DFT results

[r2SCAN-D4/SMD//B3LYP-D4] aqueous cleavage of the Si-O bond of Si(CH2SiH3)(OH)2-OSiH3 (a cluster model of a low-k film or a silane's monolayer) by H3PO4, with 3 extra explicit water molecules and 1 M etchant, via an associative route (remark: this method missed its lab check): largest free energy barrier at 25 °C measured from the reactants or any preceding minimum = 73.7 kJ mol⁻¹, log10 of the reaction rate per bond in 1/s from the Eyring equation at 25 °C with 1 M etchant = -0.1
[RPBE//r2SCAN+rVV10] biaxially strained H-covered Si(001)-(2×1), ε = −1.5%, neutral As atom on Si's site, periodic surface cell, 2.29 nm² (remark: r2SCAN+rVV10 missed its lab check): surface-layer segregation energy, referenced to the ninth layer, negative if favourable = 0.41 eV, energy of the atom in the second layer relative to the ninth layer = 0.05 eV, energy change on moving the atom from the ninth to the third layer, between dimer rows = 0.15 eV, E_seg, 9th → 3rd layer, under a dimer row (negative if favorable) = 0.00 eV, fourth-layer segregation energy between the dimer rows, referenced to the ninth layer, negative if favourable = 0.08 eV, segregation energy from the ninth to the fourth atomic layer (under a dimer row), negative if favourable = 0.01 eV
[transition-state theory on rev-vdW-DF2//r2SCAN+rVV10 (no better than guessing on published processes)] W(110) (clean) vs. a-SiO₂ (4.1 OH nm⁻²), initial uptake of trichloro(cyclopentadienyl)hafnium after the inhibitor acetylacetone (enol) (100 Pa; a full layer wherever it stays), precursor pressure at the surface 10 Pa (remark: this method missed its lab check on sticking probabilities; first steps on ideal surfaces, not a film's selectivity; one patch of a glass that a learned potential made; the limits are for a further step that takes 1 s or no time; the slab has a lower form; this approach missed its lab check on selectivity; uptake on SiO2 may be too low; uptake on W(110) is rough): lower bound on the uptake rate on W(110) relative to that on SiO₂ at 150 °C, as log10 = -22.1, lower bound on the uptake rate on W(110) relative to that on SiO₂ at 250 °C, as log10 = -18.4, lower bound on the uptake rate on W(110) relative to that on SiO₂ at 350 °C, as log10 = -17.3, upper bound for the uptake rate on W(110) relative to that on SiO₂, as log10, at 150 °C = -19.5, upper bound for the uptake rate on W(110) relative to that on SiO₂, as log10, at 250 °C = -15.7, upper bound for the uptake rate on W(110) relative to that on SiO₂, as log10, at 350 °C = -13.0
[rev-vdW-DF2] Ir(CH₂CHCH)(CO)₃* fragmentation step giving Ir(CO)₃* + CH₂CHCH* on an Ir(211) slab (remark: this method puts whole depositions too far uphill): ΔE_r (each adsorbed species calculated separately) = -1.57 eV
[DD-PBE0] O-site F dopant in low-density a-InGaZnO₄ (4.75 g/cc), O site, original bond lengths 1.81 Å (Ga), 2.05 Å (In), 2.21 Å (In), Fermi energy at the CBM, relative to ½F₂ and ½O₂ (remark: a learned potential made the glass; not checked against measurements; one site in one model; may include the glass's own relaxation): formation energy in charge state +1 = 0.41 eV, formation energy in charge state -1 = -0.18 eV
[r2SCAN meta-GGA] the Σ13 (320)[001] symmetric tilt grain boundary in rock-salt ZrN (remark: not checked against measurements): specific grain boundary energy = 2.019 J m-2, V_xs/A = 0.41 Å
[r2SCAN+rVV10] clean C54-TiSi₂(001), Cl atom (bonded to 2 Ti of the surface) of reacted HCl (split into Cl (on Ti) and H (on Si and Ti)), surface coverage 0.64 nm⁻² (remark: the thin slab distorts; the surface is metastable, as it has a lower form; includes a rearrangement of the slab; other products may be lower): closest Cl–Ti contact distance to the surface = 2.49 Å, max. Cl-Ti bond length (adsorbate-substrate) = 2.56 Å, vertical offset Δz from the highest non-H atom of the pre-adsorption surface = 2.0 Å
[RPBE//r2SCAN+rVV10] bare CaO(100) surface, reaction Ca* + SiCl4(g) → [1 Si in Ca's place, with 2 Cl adsorbed]* + CaCl2(g) at a top Ca atom (originally bonded to 5 O), 1.37 nm^2 surface supercell (remark: not checked against measurements): conversion reaction energy = -2.53 eV
[r2SCAN+rVV10] amorphous SiOCN (hydrogen content 11 at.%, cell composition Si₄₀O₄₀N₁₈C₁₀H₁₄), one Ne atom, transition-state geometry, one cell's bottleneck, ring composition 9 Si, 6 N, 3 O, center 1.61 Å from the nearest unperturbed host atom, shortest guest–host distance 1.99 Å (Ne–H) (remark: the glass is a bond-switching model): Bader atomic charge Q(Ne) = -0.03 e, max. atomic displ. (host atoms) = 0.47 Å, host strain energy = 0.10 eV
[r2SCAN+rVV10//rev-vdW-DF2] an adlayer of NH on Mo(321), 1.11 nm² cell (remark: the surface itself rearranges; a forced packing, past saturation): adlayer formation energy per adsorbate at 21.6/nm², with gaseous NH₃ and H₂ as reference states = 0.05 eV
[r2SCAN + Landauer transport] Al substituting for Cu at the asymmetric 37° grain boundary (-4 -3 5)/(-1 0 1) in θ-CuAl2, areal antisite concentration of 1.73 nm⁻², lowest-energy geometry obtained (remark: this method missed its lab check on pure metals' clean boundaries; includes any change in the boundary's own structure): added area-specific resistance vs. the undoped boundary = -0.049 fΩ m²
[B3LYP-D4/C-PCM] aqueous cleavage of the Si-C bond of Si(OH)3-CH2SiH3 (a cluster model of SiC or SiCO) by water (helped by ethylenediamine), with 3 extra explicit water molecules and 1 M etchant, via an associative route (remark: this method missed its lab check): Gibbs free energy increase at 25 °C between the two points that define the ωB97M-V barrier = 127.5 kJ mol⁻¹
[DD-RSH-CAM] h-BN (P63/mmc), Au on B's site: highest thermodynamically stable charge state = 1 e, lowest stable charge state q = -2 e
[HSE06 on r2SCAN geometries] amorphous In-Ga-Zn-O (In:Ga:Zn = 10:1:1), O atom (bonded to 3 In; 3.94 Å from the defect) at interstitial H (charge -1; as H on metal; nearest metals In at 1.9 Å, In at 2.2 Å, In at 2.6 Å, In at 3.2 Å and In at 3.3 Å) (remark: such values missed their lab check; a learned potential made the glass; usually not the lowest form at this charge): ¹⁷O quadrupolar coupling constant C_Q = 5.24 MHz
[transition-state theory on r2SCAN+rVV10] Cl-covered Si(001)-2×1, strained by −1.5% in its plane, reaction Sn (second layer) + Si (top layer) → Sn (top layer) + Si (second layer) (direct exchange between the top two layers; the two bonded atoms swap places directly, with no adatom or vacancy to help), 2.29 nm² cell (remark: not checked against measurements): common logarithm of the reaction rate constant over the barrier (s⁻¹) at T = 400 °C = -6.5, common logarithm of the reaction rate constant over the barrier (s⁻¹) at T = 600 °C = -1.7, common logarithm of the reaction rate constant over the barrier (s⁻¹) at T = 800 °C = 1.3, common logarithm of the reaction rate constant over the barrier (s⁻¹) at T = 1000 °C = 3.3
[DFT-LDA] W-doped polar orthorhombic (Pca2_1) Hf₀.₅Zr₀.₅O₂ with W on 6.25% of the cation sites and compensating vacancies on 3.12% of the cation sites, zero stress, single Zr₁₅Hf₁₄W₂O₆₄ SQS, homogeneous polarization switching via the tetragonal phase (remark: the same calculation in r2SCAN+rVV10 missed its lab check; the tetragonal structure is distorted; real films switch at far lower fields): intrinsic coercive field from the maximum slope of the switching path, forward = 14.6 MV/cm, homogeneous-switching coercive field from the path's steepest slope, backward = 11.8 MV/cm